Formula  Space group  Theory  Lowest optical phonon frequency at Γ (imaginary shown as negative) [1/cm]
ScCoPtGa  F-43m  PET-OMat-S (machine-learned potential)  130.9
scandium(III) selenide (Sc₂Se₃)  P3̄m1  PET-OMAD-S+D3(BJ) (machine-learned potential)  72.18
La₂Ni₂Ga intermetallic  C2/c  PET-OMat-S (machine-learned potential)  55.66
Hf₅CN₄  I4/mmm  DFT (PBEsol)  89.86
Al₂InPSb₂  P3m1  PET-MAD-S 1.6 (machine-learned potential)  39.47
Ti₅In intermetallic  Cmmm  PET-MAD-S 1.6 (machine-learned potential)  138.2
Mg₃VRh₄ intermetallic  R3̄m  DFT (PBEsol)  122.8
Co₂Pd₂Ni intermetallic  I4mm  MACE-MPA-0 (machine-learned potential)  95.23
Ru₂PtCuAl₂ intermetallic  Cmmm  DFT (PBEsol)  82.17
Ti₂InAl intermetallic  P4/mmm  MACE-MPA-0 (machine-learned potential)  108.7
La₅In₃ intermetallic  I4/mcm  DFT (PBEsol)  37.87
cobalt(II) hexafluoroantimonate (CoSb₂F₁₂)  P1̄  rVV10  72.03